Computed values

With r²SCAN, we obtain for SrMg2As2 (I4/mmm) a static dielectric constant of 35.5. Calculations on NaTe2O6 (C2/m) with GGA-PBEsol yield a static dielectric constant of 19.4. With r²SCAN, we obtain for CsAsF4 (cesium tetrafluoroarsenate(III)) (P21) a static dielectric constant of 5.7. In experiments on TeO2 (P41212), the static permittivity is 23.4 (single crystal, 298 K). With r²SCAN, we obtain for TeO2 (P-421m) a static dielectric constant of 15.2. Calculations on NaBe2F5 (C2) with r²SCAN+rVV10 yield a static dielectric constant of 4.4. With r²SCAN, we obtain for Ruddlesden–Popper Ba3Zr2O7 a static dielectric constant of 38.1. With r²SCAN+rVV10, we obtain for Ca2YAgSe4 (Cmmm) a static dielectric constant of 19.7. Calculations on CuMg2SbS4 (R3m) with r²SCAN+rVV10 yield a static dielectric constant of 37.1. With r²SCAN, we obtain for Tb3CuSnSe7 (P63) a static dielectric constant of 16.7. With r²SCAN+rVV10, we obtain for Na2PdF4 (P21/c) a static dielectric constant of 4.3. Calculations on CuScSeS (P3m1) with r²SCAN yield a static dielectric constant of 18.3. As measured, Ga2S3 (γ, F-43m) has a static permittivity of 7.5 (298 K, infrared reflectivity). Calculations on Ga2S3 (gallium(III) sulfide) (C2/c) with r²SCAN+rVV10 yield a static dielectric constant of 9.0. With GGA-PBEsol, we obtain for Li2TiWO6 (R3) a static dielectric constant of 42.1. Calculations on Ga2Te3 (gallium(III) telluride) (Cc) with r²SCAN yield a static dielectric constant of 13.0. With r²SCAN, we obtain for Ba3Ga2N4 (Pnna) a static dielectric constant of 27.8. Calculations on SrAlSiN3 (Cc) with r²SCAN yield a static dielectric constant of 11.9. With r²SCAN, we obtain for BaHAsO3 (P21/m) a static dielectric constant of 12.0. With r²SCAN, we obtain for Na1.5Li1.5AlF6 garnet a static dielectric constant of 5.2. Calculations on glaserite-type K3ScV2O8 with r²SCAN yield a static dielectric constant of 12.4. With r²SCAN+rVV10, we obtain for CuAu-ordered Ga0.5Al0.5As a static dielectric constant of 11.6. Calculations on Pb2PoSe (R-3m) with r²SCAN+rVV10 yield a static dielectric constant of 575.3. Calculations on PtGa2Se4 (I4/m) with r²SCAN+rVV10 yield a static dielectric constant of 10.8. Calculations on K2Li2Be3F10 (Fdd2) with r²SCAN+rVV10 yield a static dielectric constant of 5.0. Calculations on LaBiO2Se (I4mm) with r²SCAN yield a static dielectric constant of 41.7.